First-principles data

Calculations on Zr substituting for Sc (12-fold site) in Sc3Zn9Al2 [C2/m] (1 in 6) with r2SCAN meta-GGA yield an a of 12.75 Å, a b-axis lattice constant of 9.199 Å, a c lattice constant of 4.081 Å, an average nearest-neighbor distance at the 12-coordinate dopant site of 3.056 Å and an atomic volume change ΔΩ/Ω0 of -0.212 %.

With r2SCAN meta-GGA, we obtain for Si substituting for As in Ga3P2As [Pmn21] (1 in 4) an a of 3.883 Å, a b-axis lattice constant of 11.71 Å, a c lattice constant of 5.540 Å, an average nearest-neighbor distance at the 4-coordinate dopant site of 2.382 Å and an atomic volume change ΔΩ/Ω0 of -0.275 %.

Calculations on Pb2CdSe3 [P-3m1] with HSE06 hybrid DFT yield an a of 4.252 Å, a c lattice constant of 10.39 Å, a density of 7.793 g/cm^3, a ⟨dNN⟩ of 2.972 Å and a shortest nearest-neighbor distance of 2.886 Å.

Calculations on a Ga dopant on a Hg site (Ga_Hg) in HgCd₂Mg₃S₆ [P3m1, trigonal] (1/4 substitution) with r2SCAN meta-GGA yield an a of 4.100 Å, a c lattice constant of 19.83 Å, an average nearest-neighbor distance at the 4-coordinate dopant site of 2.323 Å and an atomic volume change ΔΩ/Ω0 of -0.350 %.

With r2SCAN+D3(BJ), we obtain for a Cd dopant on a Ga site (Cd_Ga) (next to 1 In and 3 Se) in ordered In₀.₅Ga₀.₅S₀.₅Se₀.₅ [R3m, rhombohedral] (1/8 substitution) an a of 3.839 Å, a c lattice constant of 47.85 Å, an average nearest-neighbor distance at the 4-coordinate dopant site of 2.633 Å and an atomic volume change ΔΩ/Ω0 of 0.473 %.

With r2SCAN meta-GGA, we obtain for Br substituting for N in c-Zr3N4 [I-43d] (1 in 16) an a of 7.034 Å, an average nearest-neighbor distance at the 9-coordinate dopant site of 2.787 Å and an atomic volume change ΔΩ/Ω0 of 11.84 %.

With HSE06 hybrid DFT, we obtain for a Sb dopant on a Si site (Sb_Si) in reidite (ZrSiO₄) [I4₁/a, tetragonal] (1/8 substitution) an a of 4.795 Å, a c lattice constant of 10.50 Å, an average nearest-neighbor distance at the 4-coordinate dopant site of 1.955 Å and an atomic volume change ΔΩ/Ω0 of 2.912 %.

With r2SCAN meta-GGA, we obtain for V2CrGaO6 [R3] an a of 5.001 Å and a c lattice constant of 13.68 Å.

With r2SCAN+rVV10, we obtain for Tl₃SCl [C2/m, monoclinic] an a of 12.25 Å, a b-axis lattice constant of 4.060 Å and a c lattice constant of 12.13 Å.

Calculations on a Ge dopant on a Si site (Ge_Si) in PdZrSi [Pnma, orthorhombic] (1/8 substitution) with r2SCAN meta-GGA yield an a of 6.653 Å, a b-axis lattice constant of 3.899 Å, a c lattice constant of 7.634 Å, an average nearest-neighbor distance at the 9-coordinate dopant site of 2.705 Å and an atomic volume change ΔΩ/Ω0 of 0.551 %.

With GGA-PBEsol, we obtain for MnRaN₃ [Cmcm, orthorhombic] an a of 4.191 Å, a b-axis lattice constant of 12.58 Å and a c lattice constant of 5.704 Å.

Calculations on LaNaSe₂ [R-3m, rhombohedral] with HSE06 hybrid DFT yield an a of 4.364 Å, a c lattice constant of 20.84 Å, a density of 4.637 g/cm^3, a ⟨dNN⟩ of 3.037 Å and a shortest nearest-neighbor distance of 3.013 Å. Measurements on it find a = 4.348, c = 20.79 Å (α-NaFeO2 type, hexagonal axes).

With r2SCAN meta-GGA, we obtain for Sc4TiIr5 [P4/mmm] an a of 3.117 Å, a c lattice constant of 16.75 Å, a density of 12.13 g/cm^3, a ⟨dNN⟩ of 2.736 Å and a shortest nearest-neighbor distance of 2.674 Å.

With r2SCAN meta-GGA, we obtain for ZnTi₃CN [P-3m1, trigonal] an a of 3.049 Å and a c lattice constant of 18.20 Å.

With r2SCAN meta-GGA, we obtain for a Zr dopant on an Y site (Zr_Y) in Pd₉Y₂Te [P4/mmm, tetragonal] (1/4 substitution) an a of 4.061 Å, a c lattice constant of 12.24 Å, an average nearest-neighbor distance at the 12-coordinate dopant site of 2.838 Å and an atomic volume change ΔΩ/Ω0 of -1.042 %.

With r2SCAN meta-GGA, we obtain for Cu₅Co₂ [I4/mmm, tetragonal] an a of 2.512 Å, a c lattice constant of 25.09 Å, a density of 9.142 g/cm^3, a ⟨dNN⟩ of 2.490 Å and a shortest nearest-neighbor distance of 2.435 Å.

Calculations on an ultrathin sheet of NiPdTaTe₃ with GGA-PBEsol yield an a of 3.670 Å, a b-axis lattice constant of 10.94 Å and a separation of the outermost nuclei along the surface normal of 4.021 Å.

With r2SCAN meta-GGA, we obtain for ZrNb2Si2C5 [P3m1] an a of 3.289 Å and a c lattice constant of 13.93 Å.

Calculations on a Sc dopant on a Te site (Sc_Te) in TeO₂ [C2/c, monoclinic] (1/8 substitution) with r2SCAN+rVV10 yield an a of 6.879 Å, a b-axis lattice constant of 4.975 Å, a c lattice constant of 5.337 Å, an average nearest-neighbor distance at the 4-coordinate dopant site of 2.085 Å and an atomic volume change ΔΩ/Ω0 of -3.468 %.

Calculations on Cd₄Mg₂S₅Se [Cm, monoclinic] with r2SCAN meta-GGA yield an a of 15.25 Å, a b-axis lattice constant of 4.152 Å and a c lattice constant of 9.822 Å.

With r2SCAN meta-GGA, we obtain for SrCsN₉ [C2/c, monoclinic] an a of 9.161 Å, a b-axis lattice constant of 10.19 Å and a c lattice constant of 9.040 Å.

Calculations on a Cd dopant on an In site (Cd_In) in InPt₂S₃ [P-3m1, trigonal] (25% Cd substitution) with r2SCAN meta-GGA yield an a of 7.211 Å, a c lattice constant of 5.172 Å, an average nearest-neighbor distance at the 6-coordinate dopant site of 2.847 Å and an atomic volume change ΔΩ/Ω0 of -0.917 %.

With r2SCAN meta-GGA, we obtain for ordered W₀.₅Mo₀.₅Pd₂ [P4/mmm, tetragonal] an a of 2.752 Å and a c lattice constant of 11.88 Å.

Calculations on Hf2TaPt9 [P4/mmm] with r2SCAN meta-GGA yield an a of 3.990 Å and a c lattice constant of 12.02 Å.

Calculations on a Ga dopant on an In site (Ga_In) (site 3 of 3) in In₃N₂P [Cmc2₁, orthorhombic] (1/12 substitution) with GGA-PBEsol yield an a of 3.683 Å, a b-axis lattice constant of 19.38 Å, a c lattice constant of 6.033 Å, an average nearest-neighbor distance at the 2-coordinate dopant site of 2.000 Å and an atomic volume change ΔΩ/Ω0 of -2.191 %.

With GGA-PBEsol, we obtain for BiAuOSe [P2₁, monoclinic] an a of 5.625 Å, a b-axis lattice constant of 5.701 Å and a c lattice constant of 10.38 Å.

With r2SCAN meta-GGA, we obtain for a Ge dopant on a Ga site (Ge_Ga) in chalcopyrite GaCuTe₂ (10% Ge substitution) an a of 6.045 Å, a c lattice constant of 12.06 Å, an average nearest-neighbor distance at the 4-coordinate dopant site of 2.759 Å and an atomic volume change ΔΩ/Ω0 of 0.813 %.

With r2SCAN meta-GGA, we obtain for Sc3Ir2Ga3 [P31m] an a of 6.969 Å and a c lattice constant of 3.402 Å.

With r2SCAN meta-GGA, we obtain for ordered Hg₀.₂₅Zn₀.₇₅Te [Pm, monoclinic] an a of 7.237 Å, a b-axis lattice constant of 4.384 Å and a c lattice constant of 7.614 Å.

Calculations on Te substituting for Se (site 4 of 5) in Hf4S3Se5 [P3m1] (1 in 20) with r2SCAN+D3(BJ) yield an a of 3.717 Å, a c lattice constant of 24.45 Å, an average nearest-neighbor distance at the 3-coordinate dopant site of 2.858 Å and an atomic volume change ΔΩ/Ω0 of 0.945 %.

With r2SCAN meta-GGA, we obtain for a Ga dopant on an Au site (Ga_Au) (14-fold site) in CuAu₃Mg₄ [R-3m, rhombohedral] (1/12 substitution) an a of 4.576 Å, a c lattice constant of 22.50 Å, an average nearest-neighbor distance at the 14-coordinate dopant site of 2.994 Å and an atomic volume change ΔΩ/Ω0 of 0.244 %.

With r2SCAN meta-GGA, we obtain for Al₂Ga₅Sb₇ [P1, triclinic] an a of 6.146 Å, a b-axis lattice constant of 7.527 Å and a c lattice constant of 9.712 Å.